{"formula": "tetragonal SrTiO3", "sg": "I4/mcm", "case": "F on O's site next to Mg on Ti's site, charge 0, spin 1/2, on the O site with 4 Sr and 2 Ti at a mean 2.49 Å, about C1 symmetry, nucleus: Sr with 11 O at 2.61 to 2.92 Å and 1 F at 2.97 Å, 2.72 Å from the atom with the most spin", "xc": "DD-PBE0 on HSE06 geometries", "remark": "this charge is never the stable one; some of the distortion may be the host's own", "⁸⁷Sr quadrupole coupling e²Qq/h [MHz]": -11.6, "N↑ − N↓ in the atom's Voronoi cell [electrons]": -0.002}
{"formula": "monoclinic hafnium oxide", "case": "Sr_Hf–Hᵢ center, charge 0, spin 1/2, about C1 symmetry, nucleus: Sr with 7 O at 2.30 to 2.49 Å and 1 H at 2.75 Å, part of the defect, 2.36 Å from the atom with the most spin", "xc": "hybrid DFT (HSE06)", "remark": "this charge is never the stable one; the sign means little, as η is near 1", "⁸⁷Sr quadrupole coupling e²Qq/h [MHz]": -78.6, "η": 0.94}